Calculated properties

Crystal & Symmetry & Case & Functional & Remark & Result \\
\hline
a-Ga-Zn-O (cation ratio Ga:Zn = 2:1) & - & Ga atom (bonded to 4 O; 2.38 Å from the defect) at interstitial H (charge +1; as a hydroxyl; nearest metals Zn at 2.3 Å, Ga at 2.4 Å, Zn at 2.5 Å, Ga at 2.7 Å and Ga at 3.2 Å) & HSE06 on r2SCAN geometries & such values missed their lab check; a learned potential made the glass; includes a lasting rearrangement of the glass & ⁷¹Ga NMR quadrupolar coupling parameter C_Q 13.4 MHz \\
amorphous In-Ga-Zn oxide (In:Ga:Zn = 1:1:2) & - & O atom (bonded to 1 In, 1 Ga and 1 Zn; 2.99 Å from the defect) at an O vacancy holding two H (charge +2; as one H on metal and a hydroxyl; the missing O was bonded to 1 In, 1 Ga and 2 Zn; nearest metals Zn at 2.0 Å, Zn at 2.0 Å, In at 2.2 Å, Ga at 2.4 Å and Zn at 3.4 Å) & DFT (r2SCAN) & not checked against measurements; a learned potential made the glass; without the cell's charged background, about 0.2 eV higher per unit of positive charge; with the core hole its sign may differ & initial-state ΔBE(O 1s) vs. the O mean in the defect-free film 0.38 eV; initial-state chemical shift of the O 1s XPS binding energy from the same atom's defect-free value 0.23 eV \\
Se-substituted SnO$_{2}$ (P42/mnm, O-site dopant fraction x = 3.12%, N_Se = 1.7×10²¹ cm⁻³) & - & periodic neutral dopants, r2SCAN lattice of the undoped material, dopant site symmetry m, SOC not included & TASK on r2SCAN geometries & the same calculation in HSE06 missed its lab check; another form is close in energy, and other methods may prefer it; other states lie between the host-like edges & theoretical ΔE$_{g}$ on doping (host-like band edges) 0.292 eV \\
adsorbed Ti(CH$_{3}$)Cl$_{3}$ reacting with adsorbed H to give adsorbed Ti(CH$_{3}$)Cl$_{2}$ plus adsorbed HCl on the Al-terminated (110) surface of Al$_{3}$Ti precovered with 17.1 H per nm² & - & surface cell area 1.4 nm² & harmonic transition-state theory on RPBE//rev-vdW-DF2 & the barrier may be too high, as the path starts above the reactants' lowest state; the surface itself rearranges; the layer rearranges into a higher form than its reference, and a lower one may exist; the search may have missed a lower arrangement of the layer; a lower path, on which other bonds change too, may exist; may be too fast, as any rise to the separated fragments isn't counted & log10 of the forward rate constant in s⁻¹ at 200 °C, per site at unit coverages -18.7; log10 of the forward rate constant in s⁻¹ at 300 °C, per site at unit coverages -13.3; log10 of the forward rate constant in s⁻¹ at 400 °C, per site at unit coverages -9.5 \\
GaN & - & $\mathrm{B_{Ga}}$-$\mathrm{Sn_{Ga}}$, charge +1, atom: Sn with 4 N at 2.04 to 2.08 Å, part of the defect & r2SCAN ΔSCF & such values missed their lab check, which had only other elements & Sn 3d core-level binding energy shift relative to substitutional Sn on the Ga site in charge state +1 0.00 eV; Sn 3d initial-state CLS vs. Sn_Ga (q = +1) 0.02 eV; final-state screening term in ΔE$_{B}$(Sn 3d) relative to Sn_Ga(q = +1) -0.02 eV \\
H-passivated Si(111) surface with one H bonded to each top-layer Si & - & those unreacted Si-H bonds that were held in place (4 per cell) around the step Si-H* + SiMe3(NMe2) → Si-SiMe3* + HNMe2, cell area 1.2 nm² & finite-field PBEsol & not checked against measurements; each bond is taken as a local mode & summed IR stretch intensity (before the step, E ⊥ surface) 46 km/mol \\
hydroxylated anatase-phase TiO$_{2}$ (001), terminal OH site density 4.7 per nm² & - & reaction O-H* + O-Ti(OEt)3* → (O)2Ti(OEt)2* + EtOH (later ligand exchange; following O-H* + Ti(OEt)4 → O-Ti(OEt)3* + EtOH; the grafted Ti is bonded to one O and one OH of the surface), 1.28 nm² surface cell & ωB97M-V//r2SCAN+rVV10 & r2SCAN+rVV10 missed its lab check on barriers; a higher saddle may lie on the way; a lower path may exist & forward activation energy 0.95 eV; reverse activation barrier measured from the adsorbed final state 0.58 eV; overall barrier height, largest energy difference between any state and a later, higher one, counting desorption 1.00 eV \\
an extra Pt atom in amorphous TaN & - & relaxed from the largest voids, mean over sites & PBEsol on r2SCAN geometries & not checked against measurements; a learned potential made the glass; an estimate, as the glass settled further at some sites & incorporation energy with respect to bulk Pt 0.40 eV \\
Pca2_1 Hf$_{0.5}$Zr$_{0.5}$O$_{2}$(111) ferroelectric capacitor with Pt(111) electrodes under short-circuit boundary conditions & - & 6 cation planes thick, ordered alloy, fcc Pt strained to fit the film, abrupt single-domain model, polarization counted from cubic fluorite, with Y in place of all the outermost cations and 1/2 O removed for each outermost cation at its top interface & PBEsol on r2SCAN+rVV10 geometries & not checked against measurements; an electrode reconstructed & ΔΦ$_{Bn}$ (mean of top and bottom interfaces, up minus down polarization) -0.33 eV; areal energy difference ΔE/A (polarised up minus polarised down) 0.02 J/m^2 \\
zinc cluster (n = 5) on a monolayer MoSe$_{2}$ support & - & most stable isomer lying flat on the surface & r2SCAN+rVV10 & - & shortest Zn-Zn distance in the cluster 2.53 Å; closest contact with a surface Se atom 2.96 Å; cluster net charge from Bader analysis 0.47 e; cluster net spin magnetic moment from Hirshfeld analysis 0.0 μB; E$_{adh}$ (vs. isolated cluster at its as-adsorbed geometry, positive if bound) 1.75 eV \\
Ir(100) with adsorbed BH$_{2}$OC(CH$_{3}$)(CHC(CH$_{3}$)(O)) & - & - & optB88-vdW//rev-vdW-DF2 & the same calculation in rev-vdW-DF2 missed its lab check; a bond is so stretched that an adsorbate may be little more than its pieces; a lower, chelated state may have been missed; some starts fell apart, so it may be short-lived & E$_{ad}$ (negative = bound) -2.16 eV; formation energy relative to BH$_{3}$(g), H$_{2}$O(g), CH$_{4}$(g) and H$_{2}$(g) 1.31 eV \\
hydroxylated α-cristobalite SiO$_{2}$(101) (single silanols, 4.9 OH/nm²) & - & band of the C-H stretch of CH bonded to two O (one mode per cell) at the reacting site after the step O-Ru(C5H5)* + HCOOH → O-Ru(O2CH)* + CpH (earlier: RuCp2 binds at O-H and loses Cp as CpH), cell area 1.6 nm² & r2SCAN+rVV10 & such values missed their lab check in r2SCAN+rVV10; the product may have lower forms & ν̃_harm 3082 cm⁻¹; ν$_{anh}$ (Morse estimate) 2954 cm⁻¹; harmonic frequency of the deuterated isotopologue (D replacing H) 2283 cm⁻¹ \\
gaseous SiMe2(nBu) & - & name: butyldimethylsilicon & G0W0@ωB97X-D3(BJ)//ωB97X-D3(BJ) & not checked against measurements & binding energy of occupied level 1 counted down from the HOMO, degenerate levels counted once 7.4 eV; binding energy of occupied level 2 counted down from the HOMO, degenerate levels counted once 10.4 eV; binding energy of occupied level 3 counted down from the HOMO, degenerate levels counted once 10.9 eV; binding energy of occupied level 4 counted down from the HOMO, degenerate levels counted once 11.8 eV; binding energy of occupied level 5 counted down from the HOMO, degenerate levels counted once 12.1 eV; binding energy of occupied level 6 counted down from the HOMO, degenerate levels counted once 12.2 eV \\
gas-phase dissociative electron attachment e⁻ + TaCl3(OMe) → TaCl3⁻ + OCH3 & - & - & CCSD(T)//ωB97X-D3(BJ) & not checked against measurements; a ground state's spin is unsure & thermochemical threshold E$_{th}$(0 K) 3.21 eV \\
substrate-free film of 6 cation layers cut parallel to (10-10) from a wurtzite-type GaN crystal (P63mc) & - & 2×1, bare, 1 Sc for Ga per cell (33 Å²), dopants in the topmost cation layer & r2SCAN on r2SCAN+rVV10 geometries & not checked against measurements & solution energy (taking up rock-salt ScN and giving off wurtzite GaN) 0.634 eV per Sc; E$_{vac}$ offset change vs. undoped film (dopant-side face − far face) -1.73 eV \\
gaseous TiCl3(OAc) & - & name: (acetato)trichlorotitanium & binary-encounter-Bethe (BEB) theory on G0W0 levels//ωB97X-D3(BJ) & not checked against measurements & total ionization cross section at an incident electron energy of 12 eV 0.138 Å²; total ionization cross section at an incident electron energy of 15 eV 2.35 Å²; total ionization cross section at an incident electron energy of 20 eV 6.97 Å²; total ionization cross section at an incident electron energy of 30 eV 13.6 Å²; total ionization cross section at an incident electron energy of 50 eV 19.3 Å²; total ionization cross section at an incident electron energy of 70 eV 20.7 Å² \\
single S adatom on bare CoSi2(111), ending in a Si-Co-Si trilayer & - & - & r2SCAN+rVV10 & not checked against measurements & energy of adsorption from the free atom (negative for stable adsorption) -4.457 eV \\
otherwise clean Ge(111)-2x2 adatom structure & - & reaction CH3* + H* → CH4(g) (recombinative desorption) at an adatom and the nearest rest atom (Ge-CH3 and Ge-H), 1.66 nm² surface cell & RPBE//r2SCAN+rVV10 & not checked against measurements & E$_{rxn}$ to fully separated products -0.25 eV; ΔE(ads. products), pre-desorption reaction energy -0.19 eV; E$_{des}$ (product) -0.07 eV \\
AlN & - & $\mathrm{Li_{Al}}$-$\mathrm{Sc_{Al}}$, charge -1, spin 1/2, about Cs symmetry, nucleus: N with 4 Al at 1.89 to 1.91 Å, 2.89 Å from the atom with the most spin, mean of 2 alike & PBEsol on HSE06 geometries & - & a$_{iso}$(¹⁴N) 2.46 MHz; dipolar hyperfine coupling T of ¹⁴N (A∥ = A$_{iso}$ + 2T) 2.35 MHz; C$_{Q}$(¹⁴N) -0.13 MHz; atomic spin population (Voronoi partitioning) 0.044 electrons \\
Sc-substituted Pbca HfO$_{2}$ (antipolar orthorhombic), Sc/(all cations) = 6.25%, compensating O vacancy site fraction = 1.56% & - & Hf$_{30}$Sc$_{2}$O$_{63}$ SQS supercell, one configuration, matched to the polar phase's (001) plane at +3% biaxial strain, own lowest-energy orientation & r2SCAN+rVV10 & - & effective coordination number of Sc 6.2; average length of bonds to Sc 2.166 Å; effective coordination number of Hf 6.7; average length of bonds to Hf 2.149 Å; effective coordination number of O 3.4; average length of bonds to O 2.148 Å \\
AlNi$_{3}$ & Pm-3m, #221 & random distribution of Ni on the Al sublattice, 12.0 defects per 100 total sites or 48% of Al sites, initial moments parallel, no phonons, isotropic average, spin-up and spin-down conductivities summed & PBEsol + Kubo-Greenwood & spin mixing could raise it; spin-orbit coupling, which is left out, would probably raise it; any ferromagnetism of this host is weak, and may not be real & ρ$_{0}$ 27.6 μΩ·cm; residual resistivity per unit defect concentration 2.3 μΩ cm per % of sites \\
an O vacancy near the interface of amorphous Al2O3 on bixbyite In2O3(001) & - & 0.0 Å into the amorphous Al2O3 from interface 2, at a site bonded to 2 Al + 2 In & HISS & one site in one model; a metastable level in HSE06; the defect moves or rebonds away from this site; a nearby site is lower; a lower state of another sort isn't counted; not converged with the cell's size; the same calculation in HSE06 missed its lab check & ε(+1/0) relative to the valence band maximum of bixbyite In$_{2}$O$_{3}$ 2.90 eV \\
a-In-Ga-O (cation ratio In:Ga = 1:1) & - & O atom (bonded to 2 In and 1 Ga; 2.93 Å from the defect) at an O vacancy (charge 0; the missing O was bonded to 1 In and 2 Ga; nearest metals In at 1.3 Å, Ga at 1.6 Å, In at 3.5 Å, Ga at 3.5 Å and Ga at 3.5 Å) & DFT (r2SCAN) & not checked against measurements; a learned potential made the glass; includes a lasting rearrangement of the glass; with the core hole its sign may differ & initial-state ΔBE(O 1s) vs. the O mean in the defect-free film -0.16 eV; initial-state chemical shift of the O 1s XPS binding energy from the same atom's defect-free value -0.26 eV \\
cubic BAs & F-43m & As on B's site next to interstitial H, charge 0, C3v symmetry, local vibrational mode: the highest of 2, mainly a stretch of As-H & HSE06 at r2SCAN's lattice & - & harmonic frequency calculated in the 64-atom host supercell with one k-point 1843 cm⁻¹ \\
a-Ga-Zn-O (cation ratio Ga:Zn = 1:5) & - & Zn atom (bonded to 4 O; 3.71 Å from the defect) at an O vacancy (charge 0; the missing O was bonded to 1 Ga and 3 Zn; nearest metals Zn at 1.5 Å, Zn at 1.6 Å, Zn at 1.6 Å, Ga at 2.6 Å and Zn at 3.2 Å) & LAK on r2SCAN geometries & such values missed their lab check; a learned potential made the glass & ⁶⁷Zn NQCC (C_Q) -9.8 MHz \\
gaseous Ni(N(CH3)2)(tmeda)Cl & - & tmeda: tetramethylethylenediamine & PW6B95-D3(BJ)//ωB97X-D3(BJ) & - & singlet energy relative to the triplet 15.0 kJ mol⁻¹ \\
GaAlAs2 (P-4m2) with Mg on 6.25% of the Ga sites (6.8×10²⁰ cm⁻³) & - & ordered alloy, periodic array of neutral dopants, at the undoped r2SCAN lattice, no spin-orbit coupling & LAK on r2SCAN geometries & not checked against measurements & ε$_{v}$ − ε$_{F}$ 0.174 eV; energy difference between the conduction band edge and the Fermi level (E$_{c}$ − E$_{F}$) 1.989 eV \\
β-N$_{4}$Si$_{3}$ & - & $\mathrm{Si_{N}}$-$\mathrm{H_{i}}$, at the N site with 3 Si neighbors (average distance 1.73 Å), spin moment 0 μB in the +2 charge state and 1 μB in the +1 charge state, with the +1 charge state in a metastable structure & DD-r2SCAN & one charge is never the lowest (negative U); the pair isn't bound at some charges; such values missed their lab check & emission bandwidth at 0 K for electron capture by a center of charge +2 0.54 eV; PL FWHM (0 K, hole capture, initial charge +1) 0.63 eV \\
HfO2 & Pca21 & Ta on Hf's site next to Zr on Hf's site, charge 0, spin 1/2, about C1 symmetry, nucleus: Ta with 7 O at 2.02 to 2.26 Å, part of the defect and with the most spin & DD-PBE0 on HSE06 geometries & the electron may be partly the host's own & atomic spin population (Voronoi partitioning) 0.692 electrons \\
transition state in the aqueous oxidation of the Ge-H bond of Ge(GeH3)3-H (a cluster model of germanium) by H2O2 with HCl & - & 3 further explicit waters, etchant at 1 mol/L, its parts already together, one-step oxidation; at this point: Ge-O forms, H-O forms, Ge-H breaks and O-O breaks & B3LYP-D4/C-PCM & - & length of the Ge–H bond to the leaving group 1.619 Å; magnitude of the imaginary wavenumber 799 cm⁻¹; forming Ge–O bond distance 2.963 Å; ∠(forming bond, bond to LG) 18 deg \\
thermal ALD of HfN on Hf/N-terminated HfN(100) using HfI$_{4}$, NH$_{3}$ and H$_{2}$ in sequence & - & doses: 10 Pa for 2 s then 100 Pa for 10 s then 100 Pa for 10 s, with 5 s purges & a mean-field microkinetic model on RPBE//rev-vdW-DF2 (worse than guessing on published processes) & this model missed its lab check; the model lacks some of a nitride's states, so a lack of growth may be false; no growth of HfN; that may be false, as this functional puts deposition too far uphill & net areal density of Hf atoms added per cycle at 100 °C 0.00 atoms/nm²; net areal density of N atoms added per cycle at 100 °C 0.00 atoms/nm²; net areal density of Hf atoms added per cycle at 200 °C 0.00 atoms/nm²; net areal density of N atoms added per cycle at 200 °C 0.00 atoms/nm²; net areal density of Hf atoms added per cycle at 300 °C 0.0076 atoms/nm²; net areal density of N atoms added per cycle at 300 °C 0.010 atoms/nm² \\
TaN(001)/a-Al$_{2}$O$_{3}$/TaN(001) stack with 4.8 extra O atoms per nm² & - & N atom (bonded to 4 Ta at 2.03 to 2.38 Å and 1 La at 2.51 Å; bonded to the added La; in the electrode's outer plane) at La on Ta's site (0.8 Å outside the electrode's outer plane) in a stack & r2SCAN ΔSCF & atoms' shifts narrowly missed their lab check; one small model of the interface; the stack has a lower, rebuilt form; includes a wider rearrangement of the stack; atoms move off their sites & E$_{B}$(N 1s, with defect) − E$_{B}$(N 1s, same atom without defect) -0.89 eV \\